First-principles data

| crystal | case | functional | remark | ¹⁷O a_iso [MHz] | ¹⁷O hyperfine tensor eigenvalue closest to zero [MHz] | ¹⁷O hyperfine principal value (intermediate in magnitude) [MHz] | ¹⁷O hyperfine principal value (largest in magnitude) [MHz] |
|---|---|---|---|---|---|---|---|
| a-Ga2O3 | O atom (neighbours Ga at 1.85 Å (which has 4 O), Ga at 1.97 Å (5 O), Ga at 1.99 Å (5 O); 1.47 Å from the defect) at an O vacancy (charge +1; the missing O was bonded to 3 Ga; nearest metals Ga at 1.7 Å, Ga at 2.1 Å, Ga at 2.4 Å, Ga at 3.2 Å and Ga at 3.4 Å) | DFT-r2SCAN | not checked against measurements; a learned potential made the glass; this form is never the stable one in HSE06 | -107 | -94.0 | -95.0 | -133 |
| a-InGaZnO4 | O atom (neighbours Ga at 1.79 Å (which has 3 O), Zn at 1.93 Å (5 O), Zn at 2.06 Å (6 O); 2.81 Å from the defect) at an O vacancy (charge +1; the missing O was bonded to 1 In, 1 Ga and 2 Zn; nearest metals Ga at 1.9 Å, Zn at 2.2 Å, Zn at 2.3 Å, In at 2.4 Å and Zn at 3.3 Å) | DFT-r2SCAN | not checked against measurements; a learned potential made the glass; it may ionize in a larger cell; this form is never the stable one in HSE06 | -40.1 | -30.8 | -31.0 | -58.3 |
| a-InZnO (In:Zn = 1:1) | O atom (neighbours Zn at 1.96 Å (which has 4 O), Zn at 2.09 Å (4 O), In at 2.20 Å (6 O), In at 2.40 Å (6 O); H at 2.23 Å; 2.23 Å from the defect) at interstitial H (charge 0; as H on metal; nearest metals Zn at 1.7 Å, Zn at 1.9 Å, Zn at 2.5 Å, Zn at 3.1 Å and Zn at 3.1 Å) | HSE06 on r²SCAN geometries | a learned potential made the glass; the structure isn't a minimum in HSE06; this form is never the stable one in HSE06 | -49.9 | -27.6 | -27.8 | -94.3 |
| amorphous In-Ga-Zn oxide (In:Ga:Zn = 1:3:6) | O atom (neighbours Ga at 1.90 Å (which has 3 O), Ga at 1.91 Å (4 O), Zn at 2.03 Å (4 O), Zn at 2.36 Å (4 O); 2.59 Å from the defect) at an O vacancy (charge +1; the missing O was bonded to 2 Ga and 1 Zn; nearest metals Ga at 1.7 Å, Ga at 1.7 Å, Zn at 2.0 Å, Zn at 3.1 Å and Zn at 3.5 Å) | HSE06 on r²SCAN geometries | not checked against measurements; a learned potential made the glass; this form is never the stable one in HSE06 | -87.0 | -78.0 | -79.0 | -104 |